DFT results

formula  symmetry  functional  result
triclinic ReClF$_{3}$  P$\bar{1}$  r2SCAN+rVV10  5d-projected electron count per Re site in the occupied bands 4.5; occupied Re 5d band centre relative to the VBM -3.80 eV; 3p-projected electron count per Cl site in the occupied bands 5.1; occupied Cl 3p band centre relative to the VBM -2.44 eV; 2p-projected electron count per F site in the occupied bands 5.5; occupied F 2p band centre relative to the VBM -4.29 eV
monoclinic C$_{11}$H$_{12}$F$_{2}$N$_{4}$O$_{3}$  P2$_{1}$  HSE  calculated E$_{g}$ 4.32 eV